Simulation summary

optB88-vdW//rev-vdW-DF2 predicts that the conversion of adsorbed N(CH3)2 and adsorbed oxygen into adsorbed CH3NCH2 and adsorbed OH on Ru(0001) (remark: the same calculation in rev-vdW-DF2 missed its lab check) has a barrier height from the separately adsorbed reactants of 1.45 eV.
rev-vdW-DF2 predicts that the conversion of adsorbed C2H5 and adsorbed oxygen into adsorbed CH3CH and adsorbed OH on Mo(110) (remark: this method missed its lab check) has a barrier height from the separately adsorbed reactants of 1.34 eV.